{"compound": "BaMoAsO6", "space_group": "P312", "method": "r2SCAN+SOC", "largest spin moment on one atom [μB]": 0.797, "largest orbital moment on one atom, in size [μB]": 0.003}
{"compound": "Rh5Pd", "space_group": "P4/mmm", "method": "HSE06", "remark": "doubtful: it includes the strain energy of another functional's geometry", "energy of formation [eV per atom]": 0.04}
{"compound": "Mg4RhCd", "space_group": "P4/mmm", "method": "SCAN+rVV10", "energy of formation [eV per atom]": -0.30}
{"compound": "Yb6LuScO2", "space_group": "Fm-3m", "method": "r2SCAN", "remark": "doubtful; without LO-TO splitting", "top optical phonon [cm⁻¹]": 227}
{"compound": "Mg3Pd6Ag2Au", "space_group": "C2/m", "method": "SevenNet-l3i5 (machine-learned potential)", "volume [Å³ per atom]": 16.3}
{"compound": "ordered Mg0.2Zn0.8O", "space_group": "R-3m", "method": "SevenNet-0 (machine-learned potential)", "shear modulus (Hill average) [GPa]": 52.02, "Young's modulus (Hill average) [GPa]": 141.7, "elastic constant C11 [GPa]": 259.3, "elastic constant C12 [GPa]": 133.7, "elastic constant C13 [GPa]": 119.8, "elastic constant C33 [GPa]": 273.4}
{"compound": "VPd2", "space_group": "Immm", "system": "under uniaxial strain of -0.8% in the [001] direction", "method": "PBEsol", "density of states within about 0.2 eV of the Fermi level [states/eV per atom]": 0.821, "mean Fermi velocity [10⁵ m/s]": 4.055, "energy relative to the unstrained cell [meV/atom]": 0.620, "uniaxial stress, positive in tension [GPa]": -1.795}
{"compound": "Ti2PtAl5", "space_group": "Cmmm", "method": "mBEEF", "density of states within about 0.2 eV of the Fermi level [states/eV per atom]": 0.371}
{"compound": "NaH3N3C3O3Cl", "space_group": "R3m", "system": "-1.5% isotropic strain within the (0001) plane", "method": "r2SCAN", "lattice constant a [Å]": 7.939, "lattice constant c [Å]": 10.22, "density [g/cm³]": 1.675, "mean distance to the nearest neighbour [Å]": 1.278, "shortest distance from N to its first shell of neighbours [Å]": 1.028, "longest distance from N to its first shell of neighbours [Å]": 1.028}
{"compound": "InAg2Sb", "space_group": "R-3m", "method": "HSE06", "remark": "doubtful: it relaxed to a cell whose proportions differ from the given one's by over 8%", "energy of formation [eV per atom]": 0.09}
{"compound": "MgGa3", "space_group": "P4/mmm", "method": "PBEsol", "density of states within about 0.2 eV of the Fermi level [states/eV per atom]": 0.348, "mean Fermi velocity [10⁵ m/s]": 12.70, "shear modulus (Hill average) [GPa]": 15.18, "Young's modulus (Hill average) [GPa]": 41.90, "elastic constant C11 [GPa]": 76.12, "elastic constant C12 [GPa]": 48.47}
{"compound": "ThCr2Si2-type SrCo2Si2", "method": "PBEsol", "volume [Å³ per atom]": 15.9}